Relaxed structures from a DFT study of a Si vacancy near the interface of pseudomorphic Ge on Si(001)

They can include metastable forms and reference structures, such as a clean host or a free molecule. Learned potentials proposed many of the starting structures, and made any amorphous part.

A periodic cell (Ge120Si119, charge +1, net moment 1 μB), relaxed in r2SCAN:
239
Lattice="12.174 0 0 0 12.174 0 0 0 33.8162" pbc="T T T"
Ge 7.924 0.627 0.697
Ge 11.575 1.843 0.701
Ge 3.057 3.059 0.695
Ge 6.712 4.291 0.682
Ge 10.357 5.499 0.695
Ge 1.828 6.715 0.697
Ge 5.482 7.932 0.688
Ge 9.137 9.15 0.699
Ge 0.614 10.364 0.702
Ge 4.271 11.581 0.693
Ge 0.005 0.016 2.169
Ge 3.661 1.232 2.163
Ge 7.314 2.46 2.155
Ge 10.962 3.67 2.163
Ge 2.44 4.885 2.16
Ge 6.09 6.106 2.158
Ge 9.742 7.32 2.165
Ge 1.218 8.536 2.168
Ge 4.873 9.754 2.162
Ge 8.525 10.973 2.167
Ge 1.834 0.619 3.622
Ge 5.489 1.842 3.615
Ge 9.138 3.056 3.62
Ge 0.617 4.272 3.62
Ge 4.267 5.49 3.618
Ge 7.915 6.707 3.619
Ge 11.567 7.923 3.624
Ge 3.047 9.14 3.62
Ge 6.698 10.358 3.621
Ge 10.352 11.576 3.624
Ge 6.09 0.012 5.086
Ge 9.741 1.228 5.089
Ge 1.222 2.445 5.088
Ge 4.874 3.663 5.086
Ge 8.523 4.88 5.088
Ge 0.002 6.095 5.089
Ge 3.653 7.313 5.087
Ge 7.304 8.53 5.088
Ge 10.956 9.747 5.091
Ge 2.437 10.965 5.089
Ge 7.916 0.612 6.547
Ge 11.57 1.83 6.546
Ge 3.049 3.048 6.545
Ge 6.7 4.264 6.547
Ge 10.351 5.481 6.546
Ge 1.829 6.699 6.546
Ge 5.479 7.915 6.546
Ge 9.13 9.132 6.548
Ge 0.61 10.35 6.547
Ge 4.264 11.57 6.545
Ge 12.172 0.001 8.017
Ge 3.652 1.219 8.016
Ge 7.304 2.436 8.017
Ge 10.957 3.654 8.016
Ge 2.437 4.872 8.015
Ge 6.086 6.088 8.016
Ge 9.737 7.305 8.017
Ge 1.215 8.522 8.017
Ge 4.867 9.74 8.015
Ge 8.518 10.957 8.017
Ge 1.826 0.603 9.473
Ge 5.479 1.82 9.476
Ge 9.132 3.04 9.473
Ge 0.611 4.257 9.472
Ge 4.262 5.474 9.475
Ge 7.912 6.691 9.475
Ge 11.564 7.908 9.475
Ge 3.043 9.125 9.474
Ge 6.693 10.342 9.476
Ge 10.346 11.559 9.474
Ge 9.735 1.211 10.943
Ge 1.216 2.429 10.942
Ge 4.869 3.646 10.944
Ge 8.519 4.863 10.944
Ge -0.001 6.08 10.943
Ge 3.649 7.297 10.945
Ge 7.299 8.514 10.946
Ge 10.95 9.731 10.944
Ge 2.429 10.948 10.944
Ge 6.08 12.164 10.948
Ge 7.908 0.598 12.402
Ge 11.563 1.815 12.398
Ge 3.042 3.031 12.4
Ge 6.694 4.25 12.403
Ge 10.347 5.468 12.399
Ge 1.825 6.682 12.403
Ge 5.475 7.899 12.406
Ge 9.125 9.118 12.404
Ge 0.604 10.333 12.402
Ge 4.254 11.547 12.408
Ge 3.646 1.203 13.869
Ge 7.299 2.423 13.871
Ge 10.953 3.64 13.864
Ge 2.433 4.853 13.87
Ge 6.082 6.072 13.874
Ge 9.734 7.289 13.869
Ge 1.209 8.504 13.87
Ge 4.856 9.716 13.879
Ge 8.51 10.943 13.87
Ge 12.166 12.16 13.865
Ge 1.818 0.589 15.322
Ge 5.471 1.809 15.327
Ge 9.128 3.028 15.323
Ge 0.603 4.242 15.323
Ge 4.257 5.456 15.331
Ge 7.913 6.675 15.328
Ge 11.56 7.892 15.328
Ge 3.03 9.098 15.339
Ge 6.685 10.332 15.329
Ge 10.34 11.548 15.322
Ge 9.732 1.199 16.789
Ge 1.205 2.414 16.789
Ge 4.863 3.63 16.802
Ge 8.521 4.848 16.797
Ge 12.165 6.061 16.796
Ge 3.63 7.263 16.813
Ge 7.295 8.5 16.79
Ge 10.946 9.72 16.788
Ge 2.421 10.935 16.791
Ge 6.072 12.158 16.798
Si 7.906 0.589 18.193
Si 11.557 1.801 18.197
Si 3.025 3.021 18.198
Si 6.697 4.235 18.2
Si 10.348 5.45 18.208
Si 1.802 6.641 18.229
Si 5.468 7.887 18.19
Si 9.123 9.109 18.192
Si 0.597 10.324 18.195
Si 4.24 11.548 18.2
Si 6.077 6.061 19.547
Si 4.86 9.716 19.54
Si 8.517 10.937 19.547
Si 3.618 1.201 19.558
Si 7.304 2.406 19.562
Si 10.95 3.617 19.57
Si 2.393 4.799 19.605
Si 9.734 7.285 19.552
Si 1.206 8.495 19.552
Si 12.161 12.148 19.556
Si 1.796 0.584 20.939
Si 5.454 1.814 20.895
Si 9.134 3.011 20.935
Si 4.246 5.451 20.906
Si 7.905 6.677 20.904
Si 11.563 7.889 20.918
Si 3.038 9.104 20.903
Si 6.686 10.33 20.896
Si 10.337 11.545 20.918
Si 0.566 4.149 21.006
Si 6.052 12.158 22.238
Si 9.733 1.176 22.314
Si 4.837 3.627 22.265
Si 8.507 4.849 22.267
Si 12.165 6.052 22.275
Si 3.651 7.285 22.259
Si 7.305 8.51 22.257
Si 10.968 9.733 22.283
Si 2.426 10.929 22.267
Si 1.11 2.274 22.441
Si 7.858 0.602 23.591
Si 3.009 3.01 23.633
Si 6.67 4.25 23.618
Si 10.338 5.445 23.624
Si 1.829 6.675 23.613
Si 5.479 7.907 23.612
Si 9.132 9.127 23.614
Si 0.628 10.332 23.631
Si 4.251 11.552 23.612
Si 11.439 1.554 23.921
Si 8.563 10.995 24.942
Si 3.651 1.2 24.977
Si 7.297 2.434 24.971
Si 10.937 3.607 24.998
Si 2.43 4.855 24.979
Si 6.086 6.087 24.973
Si 9.75 7.298 24.971
Si 1.244 8.517 24.965
Si 4.899 9.744 24.965
Si 10.501 11.835 26.027
Si 1.838 0.6 26.321
Si 5.476 1.833 26.334
Si 0.593 4.274 26.329
Si 4.259 5.484 26.328
Si 7.912 6.722 26.324
Si 11.577 7.956 26.311
Si 3.07 9.138 26.325
Si 6.733 10.379 26.317
Si 9.095 3.097 26.352
Si 11.025 9.921 27.502
Si 9.765 1.251 27.628
Si 6.104 0.015 27.681
Si 1.21 2.433 27.662
Si 4.869 3.662 27.686
Si 8.506 4.916 27.701
Si 0.002 6.122 27.679
Si 3.67 7.317 27.685
Si 7.328 8.56 27.672
Si 2.454 10.97 27.672
Si 9.197 9.234 28.938
Si 7.944 0.625 29.013
Si 11.564 1.852 29.029
Si 3.041 3.051 29.033
Si 6.69 4.285 29.05
Si 10.354 5.513 29.037
Si 1.834 6.718 29.037
Si 5.5 7.939 29.037
Si 0.613 10.385 29.005
Si 4.28 11.584 29.038
Si 9.769 7.384 30.341
Si 0.009 0.026 30.385
Si 3.66 1.233 30.395
Si 7.326 2.452 30.382
Si 10.964 3.681 30.392
Si 2.439 4.886 30.392
Si 6.094 6.115 30.402
Si 1.215 8.554 30.377
Si 4.881 9.757 30.398
Si 8.546 10.983 30.376
Si 5.496 1.843 31.746
Si 7.941 6.748 31.723
Si 11.573 7.944 31.747
Si 3.043 9.156 31.746
Si 6.716 10.37 31.745
Si 1.832 0.628 31.755
Si 9.143 3.068 31.753
Si 0.616 4.282 31.756
Si 4.266 5.5 31.755
Si 10.361 11.59 31.752
Si 6.1 0.018 33.106
Si 9.749 1.24 33.111
Si 1.226 2.454 33.112
Si 4.883 3.671 33.104
Si 8.539 4.911 33.089
Si 0.004 6.112 33.105
Si 3.649 7.328 33.106
Si 7.315 8.546 33.106
Si 10.963 9.763 33.112
Si 2.439 10.976 33.112

A periodic cell (Ge120Si119, charge +2), relaxed in r2SCAN:
239
Lattice="12.174 0 0 0 12.174 0 0 0 33.8162" pbc="T T T"
Ge 7.91 0.612 0.687
Ge 11.553 1.825 0.69
Ge 3.035 3.043 0.678
Ge 6.706 4.279 0.664
Ge 10.341 5.478 0.68
Ge 1.801 6.678 0.663
Ge 5.472 7.914 0.679
Ge 9.127 9.132 0.69
Ge 0.595 10.345 0.687
Ge 4.252 11.566 0.673
Ge 3.645 1.217 2.149
Ge 7.305 2.448 2.145
Ge 1.201 8.507 2.145
Ge 4.859 9.74 2.149
Ge 10.947 3.653 2.156
Ge 2.424 4.868 2.151
Ge 6.083 6.089 2.15
Ge 9.734 7.302 2.156
Ge 8.514 10.958 2.159
Ge 12.165 12.171 2.16
Ge 1.821 0.607 3.608
Ge 5.474 1.835 3.599
Ge 9.123 3.047 3.613
Ge 0.601 4.26 3.609
Ge 4.253 5.479 3.602
Ge 7.905 6.697 3.61
Ge 11.557 7.91 3.613
Ge 3.031 9.122 3.599
Ge 6.684 10.35 3.608
Ge 10.339 11.565 3.615
Ge 6.079 0.006 5.078
Ge 9.732 1.219 5.087
Ge 1.211 2.433 5.084
Ge 4.861 3.654 5.08
Ge 8.514 4.872 5.087
Ge 12.167 6.085 5.087
Ge 3.645 7.303 5.08
Ge 7.295 8.523 5.083
Ge 10.949 9.737 5.087
Ge 2.426 10.95 5.078
Ge 7.904 0.61 6.539
Ge 11.559 1.827 6.541
Ge 3.037 3.044 6.538
Ge 6.687 4.262 6.539
Ge 10.341 5.479 6.541
Ge 1.82 6.696 6.539
Ge 5.469 7.913 6.537
Ge 9.121 9.13 6.54
Ge 0.602 10.347 6.54
Ge 4.253 11.565 6.532
Ge 12.167 -0.001 8.019
Ge 3.645 1.216 8.015
Ge 7.296 2.435 8.019
Ge 10.95 3.652 8.02
Ge 2.429 4.869 8.018
Ge 6.078 6.087 8.017
Ge 9.731 7.304 8.02
Ge 1.211 8.521 8.019
Ge 4.861 9.74 8.015
Ge 8.513 10.956 8.018
Ge 1.82 0.609 9.473
Ge 5.47 1.824 9.473
Ge 9.123 3.043 9.473
Ge 0.603 4.261 9.473
Ge 4.254 5.478 9.473
Ge 7.905 6.695 9.473
Ge 11.559 7.912 9.473
Ge 3.037 9.132 9.473
Ge 6.686 10.347 9.472
Ge 10.34 11.565 9.472
Ge 9.732 1.217 10.952
Ge 1.213 2.435 10.952
Ge 4.863 3.651 10.952
Ge 8.514 4.869 10.952
Ge 12.168 6.087 10.953
Ge 3.646 7.304 10.952
Ge 7.295 8.52 10.951
Ge 10.949 9.738 10.952
Ge 2.429 10.957 10.954
Ge 6.078 12.172 10.953
Ge 7.905 0.61 12.406
Ge 11.56 1.826 12.405
Ge 3.039 3.043 12.409
Ge 6.688 4.261 12.409
Ge 10.341 5.478 12.406
Ge 1.821 6.694 12.409
Ge 5.47 7.912 12.409
Ge 9.122 9.129 12.405
Ge 0.603 10.345 12.406
Ge 4.254 11.564 12.413
Ge 3.651 1.22 13.888
Ge 7.299 2.436 13.883
Ge 10.953 3.652 13.88
Ge 2.431 4.868 13.887
Ge 6.079 6.087 13.886
Ge 9.73 7.303 13.88
Ge 1.211 8.519 13.883
Ge 4.859 9.734 13.888
Ge 8.513 10.956 13.879
Ge 12.17 12.172 13.879
Ge 1.823 0.605 15.336
Ge 5.476 1.834 15.347
Ge 9.127 3.045 15.334
Ge 0.603 4.259 15.338
Ge 4.255 5.477 15.347
Ge 7.907 6.695 15.338
Ge 11.557 7.91 15.335
Ge 3.034 9.12 15.346
Ge 6.688 10.349 15.337
Ge 10.342 11.564 15.33
Ge 6.082 0.001 16.812
Ge 9.736 1.216 16.802
Ge 1.214 2.43 16.807
Ge 4.874 3.66 16.829
Ge 8.522 4.87 16.81
Ge 12.163 6.084 16.809
Ge 3.637 7.294 16.829
Ge 7.296 8.523 16.809
Ge 10.949 9.738 16.802
Ge 2.429 10.952 16.812
Si 7.912 0.611 18.209
Si 11.559 1.822 18.208
Si 3.037 3.039 18.215
Si 6.708 4.275 18.232
Si 10.342 5.478 18.22
Si 1.802 6.68 18.231
Si 5.473 7.915 18.216
Si 9.125 9.133 18.208
Si 0.599 10.344 18.209
Si 4.256 11.564 18.217
Si 3.641 1.214 19.576
Si 7.311 2.433 19.576
Si 10.949 3.642 19.572
Si 2.408 4.843 19.59
Si 6.103 6.112 19.591
Si 9.736 7.312 19.572
Si 1.2 8.521 19.576
Si 4.868 9.74 19.578
Si 8.523 10.959 19.569
Si 12.161 12.168 19.568
Si 1.808 0.599 20.935
Si 5.476 1.826 20.926
Si 9.135 3.039 20.946
Si 4.255 5.478 20.907
Si 11.549 7.917 20.946
Si 3.032 9.128 20.927
Si 6.702 10.355 20.936
Si 10.342 11.565 20.941
Si 0.581 4.207 20.972
Si 7.929 6.749 20.973
Si 6.083 0 22.287
Si 9.73 1.204 22.32
Si 4.84 3.652 22.266
Si 8.515 4.881 22.282
Si 12.169 6.074 22.282
Si 3.67 7.303 22.267
Si 10.952 9.75 22.321
Si 2.425 10.955 22.29
Si 1.154 2.353 22.366
Si 7.356 8.602 22.368
Si 3.019 3.019 23.633
Si 6.658 4.295 23.61
Si 10.341 5.479 23.64
Si 1.851 6.661 23.611
Si 5.49 7.936 23.634
Si 4.255 11.564 23.627
Si 7.891 0.632 23.669
Si 0.616 10.32 23.671
Si 11.507 1.665 23.8
Si 9.177 9.293 23.802
Si 3.625 1.198 24.98
Si 7.243 2.479 24.96
Si 10.927 3.623 24.996
Si 2.428 4.849 24.985
Si 6.08 6.106 24.984
Si 9.756 7.335 24.998
Si 1.265 8.475 24.964
Si 4.884 9.756 24.981
Si 8.611 11.219 25.255
Si 12.077 11.916 25.253
Si 5.443 1.825 26.34
Si 9.074 3.026 26.32
Si 0.59 4.249 26.33
Si 4.254 5.477 26.333
Si 7.918 6.706 26.329
Si 11.607 7.929 26.325
Si 3.066 9.13 26.341
Si 1.813 0.562 26.356
Si 6.697 10.393 26.352
Si 9.58 0.998 27.407
Si 11.104 9.956 27.414
Si 6.036 0.006 27.715
Si 1.177 2.402 27.675
Si 4.838 3.648 27.691
Si 8.5 4.866 27.686
Si 0.008 6.087 27.688
Si 3.671 7.306 27.691
Si 7.332 8.553 27.674
Si 2.473 10.946 27.718
Si 11.445 1.697 28.868
Si 9.236 9.258 28.869
Si 7.892 0.607 29.002
Si 3.005 3.029 29.039
Si 6.673 4.264 29.038
Si 10.341 5.477 29.019
Si 1.836 6.691 29.039
Si 5.504 7.926 29.039
Si 0.617 10.346 29.007
Si 4.255 11.565 29.086
Si 10.913 3.575 30.298
Si 9.768 7.378 30.298
Si 8.533 10.96 30.349
Si 12.148 12.168 30.35
Si 3.63 1.222 30.412
Si 7.298 2.437 30.377
Si 2.423 4.858 30.395
Si 6.085 6.096 30.394
Si 1.211 8.516 30.379
Si 4.878 9.733 30.412
Si 1.79 0.612 31.739
Si 5.475 1.824 31.745
Si 9.124 3.038 31.729
Si 0.568 4.216 31.695
Si 7.939 6.739 31.696
Si 11.557 7.917 31.73
Si 3.034 9.132 31.747
Si 6.717 10.345 31.739
Si 10.34 11.565 31.733
Si 4.254 5.478 31.75
Si 9.732 1.215 33.096
Si 1.198 2.433 33.099
Si 4.87 3.653 33.102
Si 8.534 4.893 33.062
Si 12.147 6.06 33.062
Si 3.638 7.302 33.102
Si 7.309 8.522 33.098
Si 10.947 9.739 33.096
Si 2.415 10.959 33.095
Si 6.091 12.17 33.095

A periodic cell (Ge120Si119, charge +2), relaxed in r2SCAN:
239
Lattice="12.174 0 0 0 12.174 0 0 0 33.8162" pbc="T T T"
Ge 7.913 0.612 0.68
Ge 11.567 1.826 0.69
Ge 3.045 3.041 0.684
Ge 6.705 4.271 0.663
Ge 10.352 5.48 0.682
Ge 1.82 6.694 0.682
Ge 5.467 7.904 0.663
Ge 9.128 9.134 0.685
Ge 0.606 10.348 0.69
Ge 4.26 11.563 0.68
Ge 7.307 2.444 2.146
Ge 6.086 6.087 2.146
Ge 4.866 9.73 2.145
Ge 0 0 2.162
Ge 3.654 1.215 2.155
Ge 10.958 3.655 2.157
Ge 2.434 4.869 2.154
Ge 9.739 7.305 2.154
Ge 1.215 8.519 2.158
Ge 8.519 10.96 2.156
Ge 1.829 0.608 3.613
Ge 5.482 1.83 3.604
Ge 9.131 3.046 3.609
Ge 0.611 4.262 3.612
Ge 4.263 5.478 3.606
Ge 7.91 6.696 3.606
Ge 11.562 7.912 3.612
Ge 3.043 9.128 3.609
Ge 6.691 10.344 3.604
Ge 10.345 11.566 3.613
Ge 6.087 0 5.078
Ge 9.739 1.219 5.085
Ge 1.219 2.435 5.087
Ge 4.871 3.652 5.083
Ge 8.52 4.871 5.083
Ge 0 6.087 5.087
Ge 3.653 7.303 5.083
Ge 7.303 8.521 5.083
Ge 10.955 9.739 5.087
Ge 2.437 10.955 5.085
Ge 7.912 0.607 6.538
Ge 11.566 1.826 6.54
Ge 3.046 3.044 6.541
Ge 6.696 4.26 6.54
Ge 10.347 5.478 6.539
Ge 1.827 6.696 6.54
Ge 5.478 7.913 6.54
Ge 9.128 9.13 6.54
Ge 0.609 10.347 6.54
Ge 4.263 11.567 6.539
Ge 0.001 0 8.019
Ge 3.655 1.217 8.019
Ge 7.304 2.433 8.018
Ge 10.956 3.652 8.018
Ge 2.436 4.87 8.019
Ge 6.087 6.086 8.018
Ge 9.738 7.303 8.018
Ge 1.218 8.521 8.019
Ge 4.872 9.74 8.019
Ge 8.521 10.956 8.019
Ge 1.828 0.608 9.473
Ge 5.48 1.825 9.477
Ge 9.13 3.043 9.473
Ge 0.61 4.261 9.472
Ge 4.263 5.478 9.474
Ge 7.912 6.696 9.473
Ge 11.565 7.913 9.471
Ge 3.045 9.13 9.473
Ge 6.697 10.349 9.477
Ge 10.348 11.566 9.473
Ge 0 6.086 10.95
Ge 6.088 0 10.959
Ge 9.739 1.218 10.952
Ge 1.22 2.435 10.951
Ge 4.872 3.652 10.954
Ge 8.52 4.869 10.952
Ge 3.654 7.303 10.952
Ge 7.304 8.521 10.953
Ge 10.956 9.738 10.95
Ge 2.437 10.955 10.952
Ge 7.915 0.615 12.414
Ge 11.566 1.828 12.405
Ge 3.046 3.042 12.408
Ge 6.696 4.262 12.411
Ge 10.347 5.481 12.404
Ge 1.827 6.693 12.404
Ge 5.48 7.912 12.411
Ge 9.13 9.132 12.407
Ge 0.609 10.347 12.404
Ge 4.262 11.559 12.414
Ge 0.001 0 13.876
Ge 3.657 1.215 13.883
Ge 7.31 2.443 13.892
Ge 10.958 3.656 13.878
Ge 2.435 4.868 13.881
Ge 6.087 6.086 13.889
Ge 9.74 7.305 13.882
Ge 1.217 8.518 13.878
Ge 4.867 9.73 13.892
Ge 8.52 10.958 13.883
Ge 1.826 0.607 15.332
Ge 5.481 1.825 15.342
Ge 9.139 3.059 15.346
Ge 0.607 4.263 15.335
Ge 4.257 5.477 15.341
Ge 7.917 6.698 15.34
Ge 11.568 7.912 15.335
Ge 3.036 9.117 15.346
Ge 6.695 10.349 15.342
Ge 10.35 11.568 15.332
Ge 6.088 0 16.818
Ge 9.745 1.22 16.804
Ge 1.213 2.433 16.801
Ge 4.868 3.651 16.812
Ge 8.54 4.888 16.828
Ge 0 6.087 16.811
Ge 3.634 7.286 16.827
Ge 7.306 8.522 16.813
Ge 10.962 9.74 16.801
Ge 2.431 10.953 16.804
Si 7.926 0.606 18.212
Si 11.567 1.826 18.212
Si 3.032 3.043 18.209
Si 6.703 4.264 18.205
Si 10.368 5.505 18.246
Si 1.806 6.671 18.246
Si 5.47 7.912 18.205
Si 9.143 9.132 18.209
Si 0.608 10.35 18.212
Si 4.25 11.569 18.212
Si 0 0 19.575
Si 3.623 1.22 19.569
Si 7.306 2.434 19.559
Si 10.958 3.648 19.578
Si 2.401 4.825 19.612
Si 6.086 6.088 19.557
Si 9.773 7.349 19.613
Si 1.216 8.527 19.578
Si 4.866 9.741 19.562
Si 8.551 10.954 19.569
Si 5.462 1.832 20.895
Si 9.128 3.049 20.927
Si 4.256 5.469 20.913
Si 7.917 6.708 20.912
Si 3.043 9.127 20.93
Si 6.711 10.343 20.895
Si 1.808 0.603 20.959
Si 0.572 4.185 21.011
Si 11.601 7.991 21.011
Si 10.367 11.572 20.959
Si 6.085 0 22.221
Si 9.721 1.22 22.3
Si 4.837 3.638 22.269
Si 8.504 4.875 22.268
Si -0.001 6.088 22.288
Si 3.668 7.3 22.27
Si 7.335 8.536 22.269
Si 2.448 10.956 22.306
Si 1.103 2.305 22.44
Si 11.071 9.869 22.441
Si 7.867 0.618 23.59
Si 3.009 3.01 23.634
Si 6.669 4.259 23.616
Si 10.331 5.48 23.62
Si 1.84 6.696 23.622
Si 5.503 7.916 23.617
Si 9.164 9.164 23.632
Si 4.305 11.557 23.593
Si 11.407 1.612 23.894
Si 0.762 10.567 23.903
Si 3.644 1.17 24.956
Si 7.275 2.434 24.967
Si 10.905 3.638 24.983
Si 2.423 4.857 24.979
Si 6.086 6.087 24.975
Si 9.749 7.317 24.978
Si 1.267 8.537 24.987
Si 4.898 9.74 24.969
Si 8.528 11.003 24.953
Si 1.732 0.344 26.054
Si 10.44 11.826 26.052
Si 5.457 1.808 26.327
Si 9.075 3.091 26.345
Si 0.584 4.229 26.31
Si 4.26 5.457 26.324
Si 7.912 6.716 26.323
Si 11.588 7.942 26.312
Si 3.098 9.084 26.348
Si 6.716 10.366 26.328
Si 1.164 2.27 27.504
Si 11.009 9.901 27.505
Si 9.724 1.245 27.636
Si 2.451 10.93 27.64
Si 6.087 0 27.681
Si 4.851 3.628 27.675
Si 8.49 4.904 27.698
Si -0.001 6.085 27.668
Si 3.682 7.269 27.698
Si 7.321 8.545 27.675
Si 2.984 2.96 28.939
Si 9.188 9.213 28.941
Si 7.917 0.609 29.018
Si 11.563 1.814 28.986
Si 6.671 4.261 29.041
Si 10.346 5.491 29.027
Si 1.825 6.682 29.027
Si 5.501 7.912 29.043
Si 0.611 10.36 28.987
Si 4.258 11.564 29.021
Si 2.412 4.814 30.335
Si 9.76 7.358 30.336
Si -0.001 -0.001 30.366
Si 3.639 1.209 30.372
Si 7.309 2.436 30.381
Si 10.966 3.647 30.362
Si 6.086 6.086 30.401
Si 1.206 8.525 30.362
Si 4.865 9.738 30.383
Si 8.534 10.965 30.373
Si 1.818 0.605 31.739
Si 5.473 1.824 31.731
Si 9.142 3.043 31.732
Si 0.606 4.252 31.736
Si 4.238 5.452 31.716
Si 7.933 6.721 31.717
Si 11.566 7.922 31.737
Si 3.031 9.131 31.732
Si 6.7 10.35 31.733
Si 10.355 11.57 31.74
Si 6.086 0 33.092
Si 9.743 1.22 33.099
Si 1.216 2.431 33.1
Si 4.869 3.649 33.093
Si 8.539 4.884 33.077
Si -0.001 6.087 33.088
Si 3.633 7.289 33.076
Si 7.304 8.525 33.093
Si 10.956 9.742 33.1
Si 2.429 10.954 33.099
